First-principles data

Within r²SCAN+rVV10//rev-vdW-DF2, the elementary step CH3CH2C(O)CHCHCHCH* + O* → CH3CHC(O)CHCHCHCH* + OH* on Ir(111) (remark: the same calculation in rev-vdW-DF2 missed its lab check; the barrier may be too low, as DFT didn't follow the whole path) is found to have an activation energy relative to the separately adsorbed reactants of 0.89 eV.
Within r²SCAN+rVV10//rev-vdW-DF2, the bimolecular surface reaction of RhCl(PF3)2 and BH2 adsorbates to Rh(PF3)2 and BH2Cl adsorbates on the (111) face of rhodium (remark: the same calculation in rev-vdW-DF2 missed its lab check; the slab's lower magnetic state isn't used; further bonds break past the saddle) is found to have an activation energy relative to the separately adsorbed reactants of 0.62 eV.
the reaction Ru(EtCp)(dmpd)* + O* → Ru(EtCp)* + CH3C(CH2)CHC(CH3)CH2O* on Ru(0001) (dmpd: 2,4-dimethylpentadienyl) was studied in optB88-vdW//rev-vdW-DF2 (remark: the same calculation in rev-vdW-DF2 missed its lab check; an adsorbed state has a lower form, perhaps behind a barrier; the path may rise further; a lower path, on which other bonds change too, may exist; only an estimate, as no saddle converged), where its activation energy relative to the separately adsorbed reactants equals 1.34 eV.
the reaction SiCl* + H* → HCl* + Si* on Mo/Si-terminated tetragonal MoSi2(110) was studied in rev-vdW-DF2 (remark: this method missed its lab check; only an estimate, as no saddle converged), where its activation energy relative to the separately adsorbed reactants equals 1.18 eV.